At the DFT (PBEsol) level, SrY2Se2S2 (P2/m, monoclinic) ((1,1) superlattice) shows a formation energy per atom of -2.0 eV per atom.
According to DFT (LDA), NiAu2Zn (P4/mmm) (remark: doubtful: it includes the strain energy of another functional's geometry) has a formation energy per atom of -0.1 eV per atom.
According to hybrid DFT (HSE06), Gd4BiSbO4 (Pmmn, orthorhombic) ((2,2) superlattice) has a formation energy per atom of -2.7 eV per atom.
According to AM05, NiZn3 (I4/mmm, tetragonal) (remark: doubtful: it includes the strain energy of another functional's geometry) has a formation energy per atom of -0.2 eV per atom.
According to PET-MAD-S 1.6 (machine-learned potential), VMo2Si3C6 (P3m1, trigonal) has a formation energy per atom of 0.1 eV per atom.
At the PET-MAD-S 1.6 (machine-learned potential) level, Cu4Sn2BiSb (P-6m2, hexagonal) ((1,1) superlattice) shows a formation energy per atom of 0.0 eV per atom.
At the PET-OMAD-S (machine-learned potential) level, CdHgMg4S2Te3Se (Cm, monoclinic) ((1,1) superlattice) shows a formation energy per atom of -0.8 eV per atom.
At the RPA@r²SCAN level, Cr3Sn (P63/mmc, hexagonal) shows a formation energy per atom of 0.2 eV per atom.
According to r²SCAN+rVV10, YScTa2Ir4Sb4 (P21, monoclinic) ((2,2) superlattice) (remark: doubtful: it includes the strain energy of another functional's geometry) has a formation energy per atom of -0.9 eV per atom.
At the DFT (PBEsol) level, Pd2NiPtSi2 (P21/m, monoclinic) ((2,2) superlattice) shows a formation energy per atom of -0.7 eV per atom.
At the PET-OMat-S (machine-learned potential) level, Cu3Au-type Ni3Mn shows a formation energy per atom of -0.1 eV per atom.
According to DFT (PBEsol), K2AgF5 (P4/mmm) has a formation energy per atom of -1.9 eV per atom.